Relaxed structures from a DFT study of the reaction Co(CO)4* → Co(CO)3* + CO* on Al/Co-terminated CoAl(110) precovered with 4.4 H per nm²

They can include metastable forms and reference structures, such as a clean host or a free molecule. Learned potentials proposed many of the starting structures, and made any amorphous part.

A slab (Al32Co32H4), relaxed in rev-vdW-DF2 with the first 32 atoms held:
68
Lattice="9.8332 0 0 -3.2777 9.2708 0 0 0 22.5" pbc="T T F"
Al 0 0 6
Co 2.458 0 6
Al 4.917 0 6
Co 7.375 0 6
Co -0.819 2.318 6
Al 1.639 2.318 6
Co 4.097 2.318 6
Al 6.555 2.318 6
Al -1.639 4.635 6
Co 0.819 4.635 6
Al 3.278 4.635 6
Co 5.736 4.635 6
Co -2.458 6.953 6
Al 0 6.953 6
Co 2.458 6.953 6
Al 4.917 6.953 6
Co 0.819 1.159 8.007
Al 3.278 1.159 8.007
Co 5.736 1.159 8.007
Al 8.194 1.159 8.007
Al 0 3.477 8.007
Co 2.458 3.477 8.007
Al 4.917 3.477 8.007
Co 7.375 3.477 8.007
Co -0.819 5.794 8.007
Al 1.639 5.794 8.007
Co 4.097 5.794 8.007
Al 6.555 5.794 8.007
Al -1.639 8.112 8.007
Co 0.819 8.112 8.007
Al 3.278 8.112 8.007
Co 5.736 8.112 8.007
Al 0.001 0 9.997
Co 2.464 -0.001 10.006
Al 4.917 0 10.016
Co 7.369 0.001 10.005
Al 1.626 2.319 10.016
Co 4.096 2.311 10.006
Al 6.543 2.315 10.001
Co 9.002 2.319 10.004
Al -1.639 4.635 10.048
Co 0.814 4.641 10.004
Al 3.278 4.635 10.014
Co 5.741 4.63 10.005
Co -2.447 6.951 10.005
Al 0.012 6.956 10.002
Co 2.46 6.96 10.006
Al 4.93 6.952 10.016
Co 2.434 3.468 11.936
Co 4.122 5.803 11.937
Co 0.784 1.128 11.965
Co 5.727 1.156 12.007
Co 7.312 3.404 11.976
Co -0.756 5.866 11.976
Co 0.83 8.114 12.007
Co 5.775 8.141 11.966
Al 8.185 1.148 12.081
Al 3.232 1.18 12.122
Al -0.024 3.48 12.144
Al 4.859 3.498 12.122
Al 1.697 5.772 12.121
Al 6.579 5.79 12.145
Al -1.629 8.123 12.085
Al 3.325 8.09 12.12
H 9.766 0.046 12.959
H 6.419 2.364 12.987
H 0.141 6.905 12.987
H 1.66 9.257 12.959
